Computed values

tetragonal rutile SnO₂, Zn_Sn-Ta_Sn complex, charge 0, spin 1/2, about Cs symmetry, nucleus: Sn with 6 O at 2.01 to 2.14 Å, 2.14 Å from the atom with the most spin by DFT-HSE06 (remark: the isotropic part lacks core polarization) → tin-119 hyperfine tensor eigenvalue with the smallest absolute value 134 MHz, ¹¹⁹Sn hyperfine A-tensor eigenvalue with the second-largest absolute value 137 MHz, largest-magnitude ¹¹⁹Sn A-tensor principal component 152 MHz